[DFT (PBEsol)] Hf₂V₂N₃ (I4/mmm): resistivity ρ at 300 K = 32.9 μΩ cm
[DFT (r2SCAN)] Nb2VAu2 (I4/mmm): resistivity ρ at 300 K = 45.1 μΩ cm
[DFT (r2SCAN)] In₄LaY (F4̄3m): resistivity ρ at 300 K = 40.2 μΩ cm
[DFT (r2SCAN)] Mo₂RuNi (Pmmm): resistivity ρ at 300 K = 19.4 μΩ cm
[DFT (PBEsol)] V₃WSi₂C₂ (P3m1), on the lattice of V3WAl2C2: resistivity ρ at 300 K = 48.4 μΩ cm
[DFT (PBEsol)] ZrNi₅As (P4/mmm), on the lattice of ZrPd5As: resistivity ρ at 300 K = 62.4 μΩ cm
[DFT (PBEsol)] ZrMoN (P4/nmm), +1% uniaxial strain along [110]: resistivity ρ at 300 K = 17.9 μΩ cm
[DFT (PBEsol)] PtCu (P4/mmm), on the lattice of PtPd: resistivity ρ at 300 K = 11.9 μΩ cm
[DFT (PBEsol)] Al, -2.4% uniaxial strain along [111] (remark: doubtful: the cell may not be fully relaxed): resistivity ρ at 300 K = 2.3 μΩ cm; vs experimental value: unstrained Al (Fm-3m): resistivity 2.8 μΩ cm (bulk)
[DFT (PBEsol)] HfRu₂Sb (P4/mmm): resistivity ρ at 300 K = 43.8 μΩ cm
[DFT (PBEsol)] TaRhCu₄ (F4̄3m): resistivity ρ at 300 K = 22.8 μΩ cm
[DFT (PBEsol)] MgCu2Zn3 (P6/mmm): resistivity ρ at 300 K = 9.3 μΩ cm